Computed values

With r2SCAN meta-GGA, we obtain for ordered AlAs$_{0.8}$Sb$_{0.2}$ (Imm2) (remark: doubtful: two programs disagree under PBEsol) a cell length b of 20.44 Å.

With r2SCAN meta-GGA, we obtain for Cs$_{2}$KMoBrF$_{5}$ (I4mm) (biaxial ε$_{∥}$ = -3%, (001) plane) a magnetization M of 0.30 μB/atom.

Calculations on Ga$_{3}$AsS$_{2}$ (Immm) with DFT-LDA yield a calculated energy band gap of 0.00 eV.

Calculations on Hg$_{2}$Te$_{2}$Se$_{3}$S (Cm) ((001) biaxial strain, ε$_{∥}$ = +1.5%, ε$_{⊥}$ = 0) with PET-OMat-S+D3(BJ) (machine-learned potential) yield a frequency of the lowest Γ-point optical mode (negative values denote imaginary frequencies) of 22.02 cm^-1.

Calculations on Ba2CaCl6 (P-62m) with r2SCAN+D3(BJ) yield a frequency of the lowest Γ-point optical mode (negative values denote imaginary frequencies) of 68.28 cm^-1, an ε$_{∞}$ (isotropic average) of 3.212, a directionally averaged long-wavelength refractive index of 1.792 and an extraordinary minus ordinary refractive index of -0.028.

Calculations on Y$_{2}$S$_{2}$Se (Immm) with BEEF-vdW yield an atomic volume of 28.0 Å^3/atom.

Calculations on Mg2La2Ag3AuIn2 (C2) with r2SCAN+SOC (remark: doubtful) yield a near-Fermi-level density of states (DOS, window half-width ≈ 0.2 eV) of 0.598 states/eV per atom.

Calculations on NiMoO$_{3}$ (R$\bar{3}$) ((0001) biaxial strain, ε$_{∥}$ = +2%, ε$_{⊥}$ = 0) with DFT (PBEsol) yield a near-Fermi-level density of states (DOS, window half-width ≈ 0.2 eV) of 0.425 states/eV per atom, an electron spin polarization in an energy window around E$_{F}$ of 23.16 %, a maximum site-projected spin moment of 1.121 μB, a strain energy of 11.03 meV atom⁻¹ and an average in-plane normal stress (+ tensile, − compressive) of 8.457 GPa.

Calculations on In$_{3}$AlAs$_{2}$Bi$_{2}$ (P3m1) with DFT (PBEsol) yield an atomic volume of 31.3 Å^3/atom.

With r2SCAN+rVV10, we obtain for Ti$_{2}$PdTe$_{3}$Se$_{3}$ (R3) (in the unit cell of PdPt$_{2}$Te$_{3}$Se$_{3}$) an average nearest-neighbor distance ⟨d$_{NN}$⟩ of 2.574 Å and a mean distance d$_{avg}$ of the 6 nearest atoms from the Ti site of 2.653 Å.

With r2SCAN meta-GGA, we obtain for ordered Hg$_{0.5}$Zn$_{0.5}$Se (P$\bar{4}$m2) an average electron effective mass of 0.04 m0.

Calculations on YScV2O8 (I-4) (-1.5% biaxial strain in the (001) plane) with r2SCAN meta-GGA (remark: without LO-TO splitting) yield a highest optical phonon frequency at Γ of 856 cm^-1.